Crystal & Space group & System & Method & Remark & Result \\
\hline
β-Si3N4(0001) covered with NH2 (6.0 nm⁻²) and NH (6.0 nm⁻²) & - & band of the antisymmetric N-H stretch of NH2 bonded to Si (one mode per cell) at the reacting site after the step N-H* + HfCl4 → N-HfCl3* + HCl, computational cell 1.5 nm² in area & rev-vdW-DF2 & not checked against measurements; the product may have lower forms & per-cell infrared absorption intensity for light polarized normal to the surface 1.3 km/mol \\
a shorted capacitor of polar (Pca21) Hf0.5Zr0.5O2 (001) between Ti-ended TiN(111) electrodes & - & 8 cation planes thick, ordered alloy, rock-salt TiN strained to fit the film, abrupt single-domain model, polarization counted from cubic fluorite, polarized from bottom to top, with one O vacancy between cation planes 2 and 3 from the bottom, on a site that is fourfold in the bulk, one per 79 Å², neutral cell, planes counted from the interface that the polarization points away from & r2SCAN+rVV10 & not checked against measurements; the film became distorted at an interface & local band energy relative to EF in cation plane 7, with the defect minus without -0.01 eV; local band energy relative to EF in cation plane 8, with the defect minus without 0.00 eV \\
α-cristobalite SiO2(101) with 4.9 single silanols per nm² & - & band of the Si-O stretch of O bonded to Hf and Si (mixed with the Hf-O stretch of O bonded to Hf and Si; one mode per cell) at the reacting site after the step O-HfI3* + H2O → O-HfI2(OH)* + HI (earlier: HfI4 binds at O-H and loses I as HI), 1.6 nm² cell & r2SCAN+rVV10 & the product may have lower forms & avg. bond length (stretching bonds) 1.622 angstrom; bond-parallel Cartesian force constant k∥ between the two bonded atoms 23.4 eV/Å²; assigned motion's contribution to the vibrational band 54 % \\
Si2H6* → SiH3SiH2* + H* step on Si-terminated CoSi2(111) at a PF3 precoverage of 1.8 nm⁻² & - & slab area 1.12 × 10⁻¹⁴ cm² per cell & optB88-vdW//rev-vdW-DF2 & the same calculation in rev-vdW-DF2 missed its lab check on clean surfaces' barriers; the barrier may be far too high, as the top wasn't joined to the reactant; no saddle, as the path falls straight to the products & energy of the highest point on the proposed path relative to the adsorbed reactant 0.48 eV \\
orthorhombic perovskite PbZrO3 & #55 & Sr-on-Zr substitution (SrZr) & r2SCAN with HSE06 band edges & the host's gap is unsure; the carriers probably lie mostly on the host's atoms & (2-/0) CTL above the VBM 0.81 eV; (2-/0) CTL below the CBM 3.05 eV \\
GeO2 layer on the (110) surface of germanium & - & Ge dangling bond (backed by three Ge) (charge -1; 0.5 Å into the Ge from the interface; nearest its centre are Ge at 0.0 Å, Ge at 2.5 Å and Ge at 2.5 Å) in a stack & PBEsol on HSE06 geometries & atoms' shifts narrowly missed their lab check; one small model of the interface & initial-state Ge 2p XPS shift produced by the defect at a single atomic site 0.0 Å from its center -0.78 eV; defect-induced initial-state Ge 2p binding-energy shift averaged over 3 atoms 2.5 Å from the defect center -0.44 eV; initial-state O 1s XPS shift produced by the defect at a single atomic site 3.2 Å from its center -0.25 eV; defect-induced initial-state O 1s binding-energy shift averaged over 2 atoms 3.4 Å from the defect center -0.35 eV; initial-state O 1s XPS shift produced by the defect at a single atomic site 3.6 Å from its center -0.24 eV; initial-state Ge 2p XPS shift produced by the defect at a single atomic site 3.7 Å from its center -0.25 eV \\
monoclinic HfO2 & - & Ta–In defect pair (TaHf–InHf), q = +1, S = 1/2, approximately C1 symmetry & DD-PBE0 on HSE06 geometries & - & net spin magnetization summed over all Hf sites -0.03 electrons; net spin magnetization summed over all In sites 0.00 electrons; net spin magnetization summed over all O sites 1.03 electrons; net spin magnetization summed over all Ta sites 0.00 electrons \\
CO dissociation (CO* → C* + O*) on Rh(211) with atomic carbon preadsorbed at 5.6 nm⁻² & - & slab area 1.07 × 10⁻¹⁴ cm² per cell & harmonic transition-state theory on rev-vdW-DF2 & this method missed its lab check on clean surfaces' barriers; the layer has a lower arrangement that the search missed; the layer rearranges into a lower form than its reference & log10 of the reactive sticking coefficient at 300 °C, neglecting site blocking by the layer -8.6 \\
amorphous In-Ga-O with In:Ga = 3:1 & - & O atom (bonded to 1 In and 2 Ga; to 2 In and 2 Ga without the defect; 3.15 Å from the defect) at an O vacancy (charge +2; the missing O was bonded to 2 In and 1 Ga; nearest metals Ga at 2.1 Å, In at 2.5 Å, In at 2.7 Å, In at 3.1 Å and In at 3.2 Å) & LAK on r2SCAN geometries & such values missed their lab check; a learned potential made the glass & C_Q(¹⁷O) 3.85 MHz \\
N2 O1 Si2 & #36 & sinoite-type structure with c < b < a, uniaxial tensile loading along [001], all other stress components relaxed to zero & RPBE & - & tensile Cauchy stress σ at a strain of 1% 3.02 GPa; tensile Cauchy stress σ at a strain of 2.5% 7.55 GPa; tensile Cauchy stress σ at a strain of 5% 14.9 GPa; tensile Cauchy stress σ at a strain of 7.5% 22.0 GPa; tensile Cauchy stress σ at a strain of 10% 28.5 GPa; tensile Cauchy stress σ at a strain of 12.5% 34.1 GPa \\
InN (P63mc) with Sn on 2.78% of the In sites (8.9×10²⁰ cm⁻³) & - & periodic array of neutral dopants, at the undoped r2SCAN lattice, no spin-orbit coupling & LAK on r2SCAN geometries & not checked against measurements & calculated undoped host band gap 0.349 eV \\
amorphous Ga-Zn-O with Ga:Zn = 1:1 & - & O atom (neighbours Ga at 1.84 Å (which has 4 O), Ga at 1.87 Å (4 O), Zn at 1.95 Å (4 O)), defect-free quenched configuration #2, spectral broadening 1 eV, measured ZnO peak used as the energy calibration standard & r2SCAN with half a core hole & such values missed their lab check; a learned potential made the glass & leading-edge position of the O K-edge XAS at σ_abs = 0.25 Mb 532.98 eV; absorption-weighted mean photon energy ⟨E⟩ at the O K edge from 528 to 548 eV 539.06 eV; energy position of peak 1 of 3 in the O K-edge X-ray absorption near-edge structure 534.9 eV; O K-edge NEXAFS peak energy (2nd peak out of 3) 536.6 eV; position of the 3rd of 3 oxygen K-edge X-ray absorption peaks 538.1 eV \\